First-principles data

formula; space group; functional; result
triclinic Rb3NiO2(TeO3); P-1, No. 2; r2SCAN; "mass density 3.97 g/cm³; ΔE vs. competing phases 48 meV/atom; cohesive energy 3.78 eV atom⁻¹"
trigonal Co8O9; P-31m, No. 162; r2SCAN+U; "mass density 6.25 g/cm³; ΔE vs. competing phases 110 meV/atom"
V5IrSi2; P-4m2; r2SCAN; "mass density 8.17 g/cm³; ΔE vs. competing phases -21 meV/atom; cohesive energy 5.63 eV atom⁻¹; density of states at the Fermi energy 0.64 per eV per atom"
CaBeSi; I41md; r2SCAN; "mass density 2.28 g/cm³; ΔE vs. competing phases 94 meV/atom; cohesive energy 3.84 eV atom⁻¹; density of states at the Fermi energy 0.33 per eV per atom"
monoclinic Cs2NiAs2; P2_1/c, No. 14; r2SCAN; "mass density 3.92 g/cm³; ΔE vs. competing phases 210 meV/atom; cohesive energy 2.69 eV atom⁻¹; density of states at the Fermi energy 0.49 per eV per atom"
MnTiO4; Pmn21; r2SCAN+U; mass density 4.68 g/cm³
triclinic K2Pd3O6; P-1, No. 2; r2SCAN; "mass density 5.23 g/cm³; ΔE vs. competing phases 67 meV/atom; cohesive energy 3.68 eV atom⁻¹"
FeB-type YPt; Pnma, No. 62; r2SCAN; "mass density 10.69 g/cm³; ΔE vs. competing phases -95 meV/atom; cohesive energy 6.25 eV atom⁻¹; density of states at the Fermi energy 0.57 per eV per atom"
triclinic Ba3Pb3V4O16; P1, No. 1; r2SCAN; "mass density 6.15 g/cm³; ΔE vs. competing phases 10 meV/atom; cohesive energy 5.63 eV atom⁻¹"
BaPtSn2Sb; I4mm; r2SCAN; "mass density 8.38 g/cm³; ΔE vs. competing phases 2 meV/atom; cohesive energy 4.12 eV atom⁻¹; density of states at the Fermi energy 0.21 per eV per atom"
NaNiN; P42/mmc; r2SCAN+rVV10; "mass density 3.78 g/cm³; ΔE vs. competing phases 142 meV/atom; cohesive energy 3.63 eV atom⁻¹; density of states at the Fermi energy 0.38 per eV per atom"
hexagonal MgZrS2; P6_3/mmc, No. 194; PBE; "mass density 4.18 g/cm³; ΔE vs. competing phases 70 meV/atom; cohesive energy 4.94 eV atom⁻¹"